Q: What does PET-OMAD-S (machine-learned potential) give for Ca1 Ge1 Te2 in P4/mmm?
A: The volume is 29 Å³/atom.

Task: estimate the SCAN result for Ag4 Cd2 Ge1 S8 Sn1 in Pm (pressurized to 4.5 GPa).
Answer: electron band mass 0.16 m0

Task: estimate the LDA result for Ca1 Ni4 Sb2 in R-3m.
Answer: calculated VBM–CBM gap 0.0 eV

Task: estimate the GGA-PBEsol result for Cs1 O3 Rb1 Sn2 in R-3m.
Answer: bulk elastic modulus 25 GPa

Task: estimate the evGW@r²SCAN result for C2 N2 Te3 in Pnma.
Answer: calculated minimum direct band gap 3.605 eV

Task: estimate the HSE result for Ir1 O1 Pb6 in P-31m.
Answer: frequency of the lowest Γ-point optical mode (negative values denote imaginary frequencies) -139.4 cm⁻¹

Task: estimate the vdW-DF-C09 result for Al1 As2 Ti5 Zr1 in Amm2.
Answer: calculated VBM–CBM gap 0.0 eV

Q: What does rSCAN give for As1 Ge1 Te2 Zr2 in P-4m2?
A: The R at 589 nm is 48.57 %, the refractive index at 589 nm is 4.190, the extinction coefficient at 589 nm is 2.378, the refractive index at 193 nm is 1.506 and the extinction coefficient at 193 nm is 2.578.

Task: estimate the HISS result for Ti4CoCu8Al3 in P4/mmm (+1.6% biaxial strain in the (001) plane) (remark: doubtful: the cells may be in different spin or electronic states, so their differences needn't come from the stated change).
Answer: total magnetic moment per atom 0.4 μB per atom

Q: What does HSE06+D3(BJ) give for Pd1 Se1 Te1 in P-3m1?
A: The formation energy is -0.4 eV atom⁻¹.

Task: estimate the PBEsol+SOC result for Nd1 Pd2 Sn2 in I4/mmm (-3% uniaxial deformation along [100]) (remark: doubtful).
Answer: density of states within about 0.2 eV of the Fermi energy 1.536 states/eV per atom

Task: estimate the LDA result for C7H3ClN2O2 in P-1 (pressurized to 3 GPa) (remark: doubtful).
Answer: hole effective mass (harmonic mean over directions) 2.832 m0

Task: estimate the r²SCAN+rVV10 result for Bi1 Nb1 O6 Pb2 in R3.
Answer: formation energy -1.9 eV atom⁻¹

Task: estimate the EAM (force field) result for Ag5Cu4 in I4/mmm.
Answer: frequency of the lowest Γ-point optical mode (negative values denote imaginary frequencies) 47.02 cm⁻¹

Task: estimate the r²SCAN result for Ge1 Pb3 Sn2 in P3m1.
Answer: density of states within about 0.4 eV of the Fermi energy 0.238 states/eV per atom

Task: estimate the MS-PBEl result for Zr2SnS4Te2 in Cm (remark: doubtful: it includes the strain energy of another functional's geometry).
Answer: formation energy -0.9 eV atom⁻¹

Task: estimate the LDA result for As2 Ru2 Sc1 in I4/mmm (remark: doubtful: it includes the strain energy of another functional's geometry).
Answer: formation energy -0.5 eV atom⁻¹

Task: estimate the rVV10 result for C1 N4 Nb2 Ta3 in P3m1.
Answer: volume 11 Å³/atom

Q: What does GGA-PBEsol give for O6 Sr1 Te1 Zr1 in P312?
A: The low-frequency dielectric constant is 12.

Task: estimate the r²SCAN-L result for Ca2 Ga3 Mg1 Ni4 in P-4m2 (using the Ca2MgNi4Al3 cell parameters).
Answer: density of states within about 0.2 eV of the Fermi energy 0.605 states/eV per atom

Q: What does r²SCAN give for Au1 Ni1 in R-3m?
A: The spin polarisation near the Fermi level is -72.73 %.

Q: What does GGA-PBEsol give for CoNi5 in C2/m?
A: The density of states within about 0.2 eV of the Fermi energy is 1.311 states/eV per atom, the spin polarisation near the Fermi level is -75.72 % and the maximum spin magnetic moment on a single atom is 1.709 Bohr magnetons.

Task: estimate the r²SCAN result for Pd2 Pt13 in P-1.
Answer: formation energy 0.0 eV atom⁻¹

Task: estimate the r²SCAN result for Cd2 Mg1 Te7 Zn4 in R3m (pressurized to 1 GPa).
Answer: volume 30 Å³/atom